First-principles data

rupture of the silicon–carbon bond of the low-k organosilicate model compound SiF₃-CH₃ by the OH⁻ anion in an aqueous medium, 1 further explicit water, etchant at 1 mol/L, associative path | DLPNO-CCSD(T)/CBS//B3LYP-D4 plus ωB97M-V/SMD solvation (remark: this method missed its lab check; with so few waters the separated reactants lie too high, so the etchant seems too reactive) | free energy of activation ΔG_act (25 °C, max. rise from reactants or any prior minimum): 153.3 kJ mol⁻¹ | log10 k (Eyring, per bond, k in s⁻¹, 25 °C, 1 M etchant): -14.1
aqueous-phase reaction of OH⁻ with the hydrogen-terminated Si10 cage that cleaves the SiH₂-Si bond at an edge site representing the (100) surface, 3 additional explicit water molecules, 1 M etchant, direct pathway without an adduct, not the lowest path found | PBE0-D3(BJ)/SMD//B3LYP-D4 (remark: this method missed its lab check) | free energy of activation ΔG_act (25 °C, max. rise from reactants or any prior minimum): 66.4 kJ mol⁻¹
oxidation of the silicon model compound Si(SiH₃)F₂–H at the Si–H bond with HO₂⁻ in water, stepwise oxidation mechanism, 3 additional explicit waters, etchant concentration 1 mol/L | PBE0-D3(BJ)/SMD//B3LYP-D4 (remark: this method missed its lab check) | free energy of activation ΔG_act (25 °C, max. rise from reactants or any prior minimum): 51.0 kJ mol⁻¹ | log10 k (Eyring, per bond, k in s⁻¹, 25 °C, 1 M etchant): 3.9
the aqueous cleavage of the Si-O bond of Si(OSiH3)(OH)2-OSiH3 (a cluster model of SiO2) by acid hydrolysis with H3O⁺, 3 further explicit waters, etchant at 1 mol/L, associative path | LC-ωPBE-D3(BJ)/SMD//B3LYP-D4 (remark: this method missed its lab check; probably too high, as the hydronium must stay beside the bond) | free energy of activation ΔG_act (25 °C, max. rise from reactants or any prior minimum): 86.7 kJ mol⁻¹ | log10 k (Eyring, per bond, k in s⁻¹, 25 °C, 1 M etchant): -2.4
breaking of the Si-Si bond by HF₂⁻ in aqueous solution (silicon below its native oxide modeled as the cluster Si(OSiH₃)(SiH₃)₂-SiH₃), 3 additional explicit water molecules, 1 M etchant, direct pathway without an adduct, not the lowest path found | ωB97M-V/C-PCM//B3LYP-D4 (remark: this method missed its lab check) | free energy of activation ΔG_act (25 °C, max. rise from reactants or any prior minimum): 106.7 kJ mol⁻¹
cleavage of the Si–O bond by aqueous HF₂⁻ in the Si(OSiH₃)F₂-OSiH₃ cluster model of SiO₂, etchant conc. 1 M, 3 added explicit waters, 2nd alternate to the lowest path located, associative type | ωB97M-V/SMD//B3LYP-D4 (remark: this method missed its lab check) | free energy of activation ΔG_act (25 °C, max. rise from reactants or any prior minimum): 24.7 kJ mol⁻¹
the aqueous cleavage of the Ge-H bond of GeH(GeH3)2-H (a cluster model of germanium) by water (helped by HF), 3 further explicit waters, etchant at 1 mol/L, direct path with no adduct | LC-ωPBE-D3(BJ)/SMD//B3LYP-D4 (remark: this method missed its lab check; ωB97M-V's barriers for Ge and SiGe are far above those from measured etch rates) | free energy of activation ΔG_act (25 °C, max. rise from reactants or any prior minimum): 155.6 kJ mol⁻¹ | log10 k (Eyring, per bond, k in s⁻¹, 25 °C, 1 M etchant): -14.5
breaking of the germanium–germanium bond in GeH₂(GeH₃)-GeH₃ (a molecular model of germanium) by the OH⁻ anion with the N(CH₃)₄⁺ cation in water, explicit solvation by 3 extra waters, 1 molar etchant in preassociated form, direct channel, not via an adduct | PBE0-D3(BJ)/SMD//B3LYP-D4 (remark: this method missed its lab check; ωB97M-V's barriers for Ge and SiGe are far above those from measured etch rates) | free energy of activation ΔG_act (25 °C, max. rise from reactants or any prior minimum): 96.7 kJ mol⁻¹ | log10 of the per-bond transition state theory rate in s⁻¹ at 25 °C with 1 M preformed etchant complex: -4.1
the aqueous cleavage of the Si-H bond of Si(GeH3)F2-H (a cluster model of SiGe) by F⁻, 3 further explicit waters, etchant at 1 mol/L, associative path | PBE0-D3(BJ)/SMD//B3LYP-D4 (remark: this method missed its lab check) | free energy of activation ΔG_act (25 °C, max. rise from reactants or any prior minimum): 74.5 kJ mol⁻¹ | log10 k (Eyring, per bond, k in s⁻¹, 25 °C, 1 M etchant): -0.3
SiGe oxide etching by OH⁻(aq) (cluster Si(OH)₃-OGe(OH)₃, Si-O bond broken), 3 additional explicit H₂O, etchant at 1 mol L⁻¹, associative reaction path | r2SCAN-D4/SMD//B3LYP-D4 (remark: this method missed its lab check) | free energy of activation ΔG_act (25 °C, max. rise from reactants or any prior minimum): 49.0 kJ mol⁻¹ | log10 k (Eyring, per bond, k in s⁻¹, 25 °C, 1 M etchant): 4.2
aqueous Si-O scission with the H₃PO₄/H₃O⁺ pair as the etchant (Si(OSiH₃)₂(OH)-OSiH₃ cluster for SiO₂), 3 extra explicit H2O, [preassociated etchant] = 1 M, associative alternative to the lowest-energy path found | ωB97M-V/SMD//B3LYP-D4 (remark: this method missed its lab check) | free energy of activation ΔG_act (25 °C, max. rise from reactants or any prior minimum): 71.4 kJ mol⁻¹
aqueous-phase reaction of HF with Si(SiH₃)₂(OH)-SiH₃ (Si cluster model) that breaks the Si-Si bond, 2 additional explicit H₂O, etchant at 1 mol L⁻¹, associative reaction path | LC-ωPBE-D3(BJ)/SMD//B3LYP-D4 (remark: this method missed its lab check) | free energy of activation ΔG_act (25 °C, max. rise from reactants or any prior minimum): 124.7 kJ mol⁻¹ | log10 k (Eyring, per bond, k in s⁻¹, 25 °C, 1 M etchant): -9.1